Hg₃Ge₂₃ (Pm3̄n, no. 223)
functional: r²SCAN+rVV10
remark: with spin-orbit coupling
energy relative to the most stable decomposition products: 45 meV atom⁻¹

ThY₆Se₈ (Cmmm, no. 65)
functional: r2SCAN
energy relative to the most stable decomposition products: 34 meV atom⁻¹
DOS at the Fermi level: 0.47 per eV per atom

V₁₄N₁₅ (R3̄m, no. 166)
functional: r2SCAN
energy relative to the most stable decomposition products: 58 meV atom⁻¹
DOS at the Fermi level: 0.25 per eV per atom

Al₂Ga₃Zn₃CdCsTe₃Se₉ (P1, no. 1)
functional: r²SCAN+rVV10
energy relative to the most stable decomposition products: 11 meV atom⁻¹

Mo₃Ni₂Li₂O₁₂ (P1̄, no. 2)
functional: r²SCAN+U
energy relative to the most stable decomposition products: 13 meV atom⁻¹

W₄Sc₄C₇ (R3m, no. 160)
functional: r2SCAN
remark: with spin-orbit coupling
energy relative to the most stable decomposition products: 31 meV atom⁻¹

Ti₃CuBiSr₃O₁₂ (Cc, no. 9)
functional: r2SCAN
energy relative to the most stable decomposition products: 36 meV atom⁻¹

Nb₃As (Pm3̄n, no. 223)
functional: r2SCAN
energy relative to the most stable decomposition products: 79 meV atom⁻¹
DOS at the Fermi level: 0.36 per eV per atom

Ba2Fe2O5 (Cccm)
functional: r²SCAN+U
energy relative to the most stable decomposition products: 25 meV atom⁻¹

NiMnF8 (Imm2)
functional: r²SCAN+rVV10
energy relative to the most stable decomposition products: -3 meV atom⁻¹

Ir₃Ru₉Pr₅CsSi₁₀Sb₂ (Pmm2, no. 25)
functional: r2SCAN
energy relative to the most stable decomposition products: 38 meV atom⁻¹
DOS at the Fermi level: 0.45 per eV per atom

Fe₂HfSi₂ (I4/mmm, no. 139)
functional: r2SCAN
remark: with spin-orbit coupling
energy relative to the most stable decomposition products: 43 meV atom⁻¹

Zr24O7N20 (P-31m)
functional: r2SCAN
energy relative to the most stable decomposition products: 84 meV atom⁻¹
DOS at the Fermi level: 0.31 per eV per atom

ReV₃Hf₂ (P6₃/mmc, no. 194)
functional: r2SCAN
energy relative to the most stable decomposition products: -30 meV atom⁻¹
DOS at the Fermi level: 1.21 per eV per atom

In₂SiF₆ (Fm3̄m, no. 225)
functional: r2SCAN
energy relative to the most stable decomposition products: 23 meV atom⁻¹

BeZnSe₂ (Pmn2₁, no. 31)
functional: r²SCAN+rVV10
energy relative to the most stable decomposition products: 34 meV atom⁻¹

GaHgSr₂ (Fm3̄m, no. 225)
functional: r2SCAN
remark: with spin-orbit coupling
energy relative to the most stable decomposition products: 56 meV atom⁻¹

In₂₃BeAg₇MgAs₁₆Se₁₆ (P1, no. 1)
functional: HSEsol
energy relative to the most stable decomposition products: 19 meV atom⁻¹

Ni₁₈SiSb₁₇ (P6̄2m, no. 189)
functional: r2SCAN
energy relative to the most stable decomposition products: 23 meV atom⁻¹

BaTa16Re6As4 (P4/mmm)
functional: r²SCAN+rVV10
energy relative to the most stable decomposition products: 51 meV atom⁻¹
DOS at the Fermi level: 0.31 per eV per atom

SnPbY₂Ge₂ (Pmmn, no. 59)
functional: r2SCAN
energy relative to the most stable decomposition products: 66 meV atom⁻¹
DOS at the Fermi level: 0.45 per eV per atom

Pd₂HgTe₆ (R3̄, no. 148)
functional: r²SCAN+rVV10
energy relative to the most stable decomposition products: 38 meV atom⁻¹
DOS at the Fermi level: 0.41 per eV per atom

PaLaO₄ (I4₁/a, no. 88)
functional: HSE06
energy relative to the most stable decomposition products: 23 meV atom⁻¹

AlSc₂SbS₆ (R3̄, no. 148)
functional: r²SCAN+rVV10
energy relative to the most stable decomposition products: 93 meV atom⁻¹

SnSc₂₃Se₂₄S₂₄ (P1, no. 1)
functional: r2SCAN
energy relative to the most stable decomposition products: 82 meV atom⁻¹
atomisation energy per atom: 4.79 eV atom⁻¹

Ba₂Ge₃Si (Pnma, no. 62)
functional: r²SCAN+rVV10
energy relative to the most stable decomposition products: 11 meV atom⁻¹
atomisation energy per atom: 4.16 eV atom⁻¹

LiAsTeO₆ (P4₂nm, no. 102)
functional: r²SCAN+rVV10
energy relative to the most stable decomposition products: 20 meV atom⁻¹

AgAuSc2O4 (P2/m)
functional: r²SCAN+rVV10
energy relative to the most stable decomposition products: 11 meV atom⁻¹

ScLi₂O₂F (Pmmn, no. 59)
functional: r2SCAN
energy relative to the most stable decomposition products: 35 meV atom⁻¹

Cd2RuCl6 (C2/m)
functional: r²SCAN+rVV10
energy relative to the most stable decomposition products: 43 meV atom⁻¹
atomisation energy per atom: 3.04 eV atom⁻¹

HfNbO4 (P21/c)
functional: r2SCAN
energy relative to the most stable decomposition products: 45 meV atom⁻¹
DOS at the Fermi level: 0.08 per eV per atom

CsRh4GeSiAs (P4/nmm)
functional: r2SCAN
energy relative to the most stable decomposition products: 30 meV atom⁻¹
DOS at the Fermi level: 0.35 per eV per atom